Calculations on Cd5ZnSSe5 in R3 ((0001)-plane biaxial strain: +1%) with HSE06 hybrid DFT yield a theoretical band gap of 1.74 eV. Calculations on bismuth niobium oxide (BiNbO4) in C2/c ((001)-plane biaxial strain: +2%) with MACE-MPA-0 (machine-learned potential) yield a frequency of the lowest Γ-point optical mode (negative values denote imaginary frequencies) of 53.84 cm-1. Calculations on BaPb3Se4 in Cmmm (on the lattice of BaPb3S4) with SCAN yield a theoretical direct band gap of 0.806 eV. With r2SCAN meta-GGA, we obtain for lead silicide (Pb5Si3) in Cm (cell parameters taken from Sn5Si3) a density of states within about 0.2 eV of the Fermi energy of 0.094 states/eV per atom. With GGA-PBEsol, we obtain for aluminum tungsten oxide (Al2WO6) in P-31m (-3.6% (0001) biaxial strain, out-of-plane dimension fixed) a frequency of the lowest Γ-point optical mode (negative values denote imaginary frequencies) of 268.8 cm-1, a one-third of the trace of the high-frequency dielectric tensor of 5.197, a mean long-wavelength refractive index of 2.280 and a refractive index difference n_e − n_o of 0.195. With SevenNet-0+D3(BJ) (machine-learned potential), we obtain for laitakarite (Bi4Se3) in R-3m ((0001)-plane biaxial strain: +1%) a frequency of the lowest Γ-point optical mode (negative values denote imaginary frequencies) of 31.75 cm-1. Calculations on Si5GeSn4 in R3m (at a pressure of 4 GPa) with optB86b-vdW yield a density of states within about 0.2 eV of the Fermi energy of 0.027 states/eV per atom. With EV93, we obtain for scandium indium aluminum nitride (Sc2InAl2N5) in R3m a theoretical direct band gap of 1.865 eV. Calculations on scandium molybdenum nitride (Sc2MoN4) in Fddd with HSE06 hybrid DFT yield a formation enthalpy of -1.14 eV per atom. With SevenNet-l3i5 (machine-learned potential), we obtain for stannite Ag2CdSnSe4 a formation enthalpy of -0.35 eV per atom. When Ag2CdSnSe4 (orthorhombic, Cmc21) is measured, the formation enthalpy is -300.8 kJ/mol (298 K, EMF). With GFN1-xTB (tight binding), we obtain for InGa3PAs3 in R3m (remark: without LO-TO splitting) a highest Γ-point phonon frequency of 338 cm-1. With SCAN0, we obtain for molybdenum tungsten oxide (MoW3O12) in Pm ((001)-plane biaxial strain: +1.6%) a theoretical direct band gap of 3.118 eV. With HSE12s, we obtain for calcium magnesium selenide (CaMg3Se4) in Cm (under uniaxial strain of -3.6% in the [010] direction, other dimensions fixed) a theoretical band gap of 3.63 eV. Calculations on GaAlNP in R3m (at a pressure of 4 GPa) with r2SCAN meta-GGA yield a (V − V_0)/V_0 of -3.242 %. With PET-OMat-S (machine-learned potential), we obtain for Ti2Pd2GeSi in R3m (-1.2% biaxial strain in the (0001) plane) an energy difference ΔE with respect to the unstrained lattice of 4.251 meV/atom and an avg. in-plane stress (+ = tension) of -3.327 GPa. Calculations on intermetallic TaFeIr2 in I-4m2 with HSE06 hybrid DFT (remark: not the ground state) yield a cell volume per atom of 14.7 Å³/atom.